Computed values

At the r2SCAN meta-GGA level, Ru diffusion along the Σ3(111)[11̄0] symmetric tilt GB in fcc Rh (remark: this method missed its lab check; not relaxed in its magnetic state) shows an E_segr vs the solute in its ground-state site in bulk Rh (<0 = bound) of -0.02 eV.